Computed values

a calculation of effective masses (r2SCAN on HSE06's structure, without spin-orbit coupling) predicts that CdZn3S4 (space group P-43m) has a distance from the electrons' edge to the other spin's of 0.00 eV, an electrons' distance to the next band at their edge of 1.59 eV, a holes' least distance to the next band, among the states near their edge of 0.00 eV, a hole mass in the lightest direction of 0.88 mₑ, a hole mass in the heaviest direction of 0.88 mₑ and a distance from the holes' edge to the other spin's of 0.00 eV.
a calculation of effective masses (r2SCAN on HSE06's structure, without spin-orbit coupling) gives orthorhombic gallium aluminum nitride Ga2AlN3 (space group Cmc2_1) a distance from the electrons' edge to the other spin's of 0.00 eV, an electrons' distance to the next band at their edge of 2.36 eV, a holes' least distance to the next band, among the states near their edge of 0.00 eV, a hole mass in the lightest direction of 1.16 mₑ, a hole mass in the heaviest direction of 2.04 mₑ and a distance from the holes' edge to the other spin's of 0.00 eV.
a calculation of effective masses (r2SCAN on HSE06's structure, without spin-orbit coupling) predicts that orthorhombic hafnium zirconium nitride Hf2ZrN4 (space group Pnma) has a distance from the electrons' edge to the other spin's of 0.00 eV, an electrons' distance to the next band at their edge of 0.27 eV, a holes' least distance to the next band, among the states near their edge of 0.22 eV, a hole mass in the lightest direction of 0.49 mₑ, a hole mass in the heaviest direction of 1.54 mₑ and a distance from the holes' edge to the other spin's of 0.00 eV.
a calculation of effective masses (r2SCAN on HSE06's structure, without spin-orbit coupling) gives orthorhombic strontium diazide (space group Fddd) a distance from the electrons' edge to the other spin's of 0.00 eV, an electrons' distance to the next band at their edge of 0.65 eV, a holes' least distance to the next band, among the states near their edge of 0.00 eV, a hole mass in the lightest direction of 2.46 mₑ, a hole mass in the heaviest direction of 43.61 mₑ and a distance from the holes' edge to the other spin's of 0.00 eV.
a calculation of effective masses (r2SCAN on HSE06's structure, without spin-orbit coupling) predicts that zircon-type scandium(III) phosphate has a distance from the electrons' edge to the other spin's of 0.00 eV, an electrons' distance to the next band at their edge of 0.08 eV, a holes' least distance to the next band, among the states near their edge of 0.15 eV, a hole mass in the lightest direction of 1.95 mₑ, a hole mass in the heaviest direction of 7.69 mₑ and a distance from the holes' edge to the other spin's of 0.00 eV.
a calculation of effective masses (r2SCAN on HSE06's structure, without spin-orbit coupling) gives CuAu-I ordered In0.5Ga0.5As a distance from the electrons' edge to the other spin's of 0.00 eV, an electrons' distance to the next band at their edge of 1.55 eV, a holes' least distance to the next band, among the states near their edge of 0.00 eV, a hole mass in the lightest direction of 0.33 mₑ, a hole mass in the heaviest direction of 0.40 mₑ and a distance from the holes' edge to the other spin's of 0.00 eV.
a calculation of effective masses (r2SCAN on HSE06's structure, without spin-orbit coupling) gives paraelectric strontium bismuth tantalum oxide (space group I4/mmm) a distance from the electrons' edge to the other spin's of 0.00 eV, an electrons' distance to the next band at their edge of 0.12 eV, a holes' least distance to the next band, among the states near their edge of 0.00 eV, a hole mass in the lightest direction of 3.05 mₑ, a hole mass in the heaviest direction of 10.73 mₑ and a distance from the holes' edge to the other spin's of 0.00 eV.
a calculation of effective masses (r2SCAN on HSE06's structure, without spin-orbit coupling) predicts that monoclinic Br4 Cs1 Nb1 O1 (space group C2) has a distance from the electrons' edge to the other spin's of 0.00 eV, an electrons' distance to the next band at their edge of 1.16 eV, a holes' least distance to the next band, among the states near their edge of 0.06 eV, a hole mass in the lightest direction of 3.19 mₑ, a hole mass in the heaviest direction of 11.1 mₑ and a distance from the holes' edge to the other spin's of 0.00 eV.
a calculation of effective masses (r2SCAN on HSE06's structure, without spin-orbit coupling) predicts that Zn4TeS3 (space group R3m) has a distance from the electrons' edge to the other spin's of 0.00 eV, an electrons' distance to the next band at their edge of 1.00 eV, a holes' least distance to the next band, among the states near their edge of 0.00 eV, a hole mass in the lightest direction of 0.41 mₑ, a distance from the holes' edge to the other spin's of 0.00 eV and a holes' distance to the next band at their edge of 0.00 eV.
a calculation of effective masses (r2SCAN on HSE06's structure, without spin-orbit coupling) gives zircon-type LuVO4 (space group I41/amd) a distance from the electrons' edge to the other spin's of 0.00 eV, an electrons' distance to the next band at their edge of 0.60 eV, a holes' least distance to the next band, among the states near their edge of 0.05 eV, a hole mass in the lightest direction of 4.84 mₑ, a hole mass in the heaviest direction of 8.41 mₑ and a distance from the holes' edge to the other spin's of 0.00 eV.
a calculation of effective masses (r2SCAN on HSE06's structure, without spin-orbit coupling) gives hexagonal lithium chloride (space group P6_3mc) a distance from the electrons' edge to the other spin's of 0.00 eV, an electrons' distance to the next band at their edge of 2.30 eV, a holes' least distance to the next band, among the states near their edge of 0.00 eV, a hole mass in the lightest direction of 1.17 mₑ, a hole mass in the heaviest direction of 4.41 mₑ and a distance from the holes' edge to the other spin's of 0.00 eV.
a calculation of effective masses (r2SCAN on HSE06's structure, without spin-orbit coupling) gives trigonal potassium germanium fluoride a distance from the electrons' edge to the other spin's of 0.00 eV, an electrons' distance to the next band at their edge of 4.11 eV, a holes' least distance to the next band, among the states near their edge of 0.00 eV, a hole mass in the lightest direction of 13.64 mₑ, a hole mass in the heaviest direction of 43.52 mₑ and a distance from the holes' edge to the other spin's of 0.00 eV.
a calculation of effective masses (r2SCAN on HSE06's structure, without spin-orbit coupling) predicts that HfSnO4 (space group P2/c) has a distance from the electrons' edge to the other spin's of 0.00 eV, an electrons' distance to the next band at their edge of 1.23 eV, a holes' least distance to the next band, among the states near their edge of 0.00 eV, a hole mass in the lightest direction of 2.42 mₑ, a hole mass in the heaviest direction of 3.25 mₑ and a distance from the holes' edge to the other spin's of 0.00 eV.
a calculation of effective masses (r2SCAN on HSE06's structure, without spin-orbit coupling) gives pyrite-type magnesium ditelluride a distance from the electrons' edge to the other spin's of 0.00 eV, an electrons' distance to the next band at their edge of 1.34 eV, a holes' least distance to the next band, among the states near their edge of 0.00 eV, a hole mass in the lightest direction of 0.58 mₑ, a hole mass in the heaviest direction of 0.58 mₑ and a distance from the holes' edge to the other spin's of 0.00 eV.
a calculation of effective masses (r2SCAN on HSE06's structure, without spin-orbit coupling) gives hexagonal indium aluminum oxide InAlO3 (space group P6_3/mmc) a distance from the electrons' edge to the other spin's of 0.00 eV, an electrons' distance to the next band at their edge of 1.77 eV, a holes' least distance to the next band, among the states near their edge of 0.12 eV, a hole mass in the lightest direction of 1.19 mₑ, a hole mass in the heaviest direction of 3.06 mₑ and a distance from the holes' edge to the other spin's of 0.00 eV.
a calculation of effective masses (r2SCAN on HSE06's structure, without spin-orbit coupling) gives trigonal Al1 C1 N1 Si1 (space group P3m1) a distance from the electrons' edge to the other spin's of 0.00 eV, an electrons' distance to the next band at their edge of 4.74 eV, a holes' least distance to the next band, among the states near their edge of 0.00 eV, a hole mass in the lightest direction of 0.77 mₑ, a hole mass in the heaviest direction of 4.95 mₑ and a distance from the holes' edge to the other spin's of 0.00 eV.